First-principles data

Calculations on Hf3Zr4 (space group #176) with r²SCAN yield a mean net atomic charge of Hf from Bader analysis of -0.29 e and a mean net atomic charge of Zr from Bader analysis of 0.22 e.

Calculations on ZrSn2 (space group P6222) with r²SCAN yield a mean net atomic charge of Zr from Bader analysis of 1.25 e and a mean net atomic charge of Sn from Bader analysis of -0.63 e.